Calculated properties

Formula & Space group & System & Theory & Result \\
\hline
Pt4 Sn5 & No. 194 & - & BEEF-vdW & net magnetic moment μ 0.00 Bohr magnetons per atom \\
LaNiPb3 & Cmmm & (010) surface & RPBE & energy of hydrogen adsorption with the revised Perdew–Burke–Ernzerhof (RPBE) functional -0.15 eV; ΔE$_{ads}$(CH$_{3}$) at the RPBE level 1.15 eV; difference in adsorption energy (H minus CH$_{3}$) calculated with the RPBE functional -1.30 eV \\